{"compound": "tetragonal V54C", "space_group": "No. 123", "system": "nonmagnetic calculation", "method": "r2SCAN", "volume [Å³/atom]": 13.2}
{"compound": "Hf4ZrN4", "space_group": "I4/m", "method": "r2SCAN", "magnetic moment [μB/atom]": 0.00}
{"compound": "rhombohedral Bi6O8S", "space_group": "No. 148", "method": "r2SCAN", "volume [Å³/atom]": 18.7}
{"compound": "ThCr2Si2-type LaCo2Si2", "method": "r2SCAN", "energy of the cheapest swap of two unlike atoms [eV]": 2.46}